Computed values

Calculations on the band of the O-H stretch of weakly hydrogen-bonded OH bonded to Si (the lower in wavenumber of 2 such; one mode per cell) at the reacting site before the step O-SiMe3* + ZrCl4 → O-ZrCl3* + SiMe3Cl (earlier: SiMe3(NMe2) binds at O-H and loses NMe2 as HNMe2) on α-cristobalite SiO2(101) surface with 4.9 single silanol groups per nm² (in-plane cell area of 1.6 nm²) with PBEsol yield a d_avg of the bonds involved in the stretching mode of 0.984 angstrom.